Calculated properties

AgPtRhO$_{4}$ (Imma) by r2SCAN meta-GGA -> calculated band gap E$_{g}$ 0.99 eV
KTlRe$_{2}$O$_{8}$ (I$\bar{4}$) by r2SCAN meta-GGA -> calculated band gap E$_{g}$ 3.66 eV
Hg$_{3}$ZnS$_{4}$ (I$\bar{4}$2m), temperature: 600, bands: hse06, carriers: electrons, doping: 19 by AMSET without the carriers' screening of phonons (r2SCAN's bands fitted to HSE06's, with spin-orbit coupling) -> AMSET-calculated electron mobility μ$_{e}$ at 600 K 143 cm²/Vs, AMSET electron mobility along the second-best axis at 600 K 143 cm²/Vs, fraction of electron scattering due to polar phonons in the pure crystal at 600 K 97 %, intrinsic electron–polar-phonon scattering rate at 600 K 98.0 per ps, μ$_{n}$ from AMSET at 600 K and 10¹⁹ electrons/cm³ 113 cm²/Vs, electrical conductivity at an electron concentration of 10¹⁹ cm⁻³ and 600 K (AMSET) 181 S/cm
Ba$_{2}$MoO$_{5}$ (P2$_{1}$2$_{1}$2$_{1}$) by r2SCAN meta-GGA -> clamped-ion permittivity ε$_{∞}$ computed with the r2SCAN functional 4.31
Si2Te3 (P-31m) by r2SCAN+rVV10 -> theoretical density 4.43 g/cm³, decomposition energy (negative if stable) 23 meV per atom, E$_{coh}$ 3.50 eV/atom; vs experiment: Si2Te3 (hexagonal, P-31c): density = 4.5 g/cm³
ScHf$_{2}$IrPt$_{2}$SnBiSb (Imm2) by r2SCAN with the gap of HSE06, with independent particles -> film k at 365 nm 2.66, n (film, λ = 365 nm) 3.87
CdFe$_{2}$F$_{6}$ (P4$_{2}$/mnm), start: r²SCAN by DFT (r2SCAN) -> band gap of the r2SCAN starting point for G0W0 0.63 eV
CsBa$_{2}$GaTe$_{4}$ (Pnma), temperature: 300 by Boltzmann equation in PET-MAD, on a structure that the potential relaxed and DFT didn't -> mean relative phonon linewidth at room temperature (BTE, machine-learning potential) 8.95 %
InSe (indium monoselenide) (R3m) by a thermal average over PBEsol's bands (fitted to HSE06's, with spin-orbit coupling) -> electron conductivity mass m*$_{c}$ from the HSE06 band structure 0.125 m_e
LaBiO4 (Cmc21) by an independent-particle absorption spectrum (r2SCAN, shifted to HSE06's gap) -> calculated absorption onset relative to the band gap 0.10 eV
InAl$_{4}$Bi$_{2}$Sb$_{3}$ (101) surface (C2) by r2SCAN+rVV10 -> surface energy σ 0.64 J/m²
Te$_{4}$Se (P3$_{1}$21), wavelength: 940, thickness: 600, diameter: 5, bias: 1.2, gap: HSE06, bands: hse06 by AMSET (on HSE06's bands) -> photodiode electron mobility μ$_{n}$ 1046.2 cm²/Vs, mobility μ$_{p}$ of holes in the photodiode material 362.2 cm²/Vs